crystal; symmetry; case; method; remark; result
LiBiSn3Te5; R3m; -; HSE06; -; magnetization M 0.00 μB per atom
VMnB3; Cmcm; -; r2SCAN; -; "intermediate principal plasma energy normalized to the largest 0.82; total solar absorptance of a smooth, flat surface 42 %; visible light transmittance of a film 10 nm thick 21 %; localised surface plasmon Q factor (−ε1/ε2) for 633 nm light 0.00; optical reflectance for 633 nm light 56 %; reflectivity difference ΔR between polarisations at λ = 633 nm 4 points"
Y6CN2; C2/m; -; linear response in r²SCAN; -; total EPC strength 0.31
Ga3O3N; R-3m; (01-12) slab; r2SCAN; may be polar; γ_surf 1.79 J m⁻²
CrSCl; Pmmn; -; r²SCAN+rVV10; -; formation energy per atom -1.30 eV atom⁻¹
δ-SrSiO3; -; -; a photodiode's simulation (drift-diffusion, with HSE06's gap and AMSET on r²SCAN's bands); -; "photodiode f_3dB 0.17 GHz; bandwidth-efficiency product 0.02 GHz; photodiode saturation current density 36.4 A/cm²; quantum efficiency at a wavelength of 193 nm 11 %"
Ga2TeSe2; Cc; -; rev-vdW-DF2; -; calculated bandgap energy 0.35 eV
Ho5S7; C2/m; (20-3) surface; r2SCAN; -; workfunction 3.86 eV